DFT results

Within GGA-PBEsol, InGeTe2 (R-3m, No. 166) (ε_biax = -1.5% in the (0001) plane) is found to have an intrinsic resistivity at 300 K of 34 uOhm cm.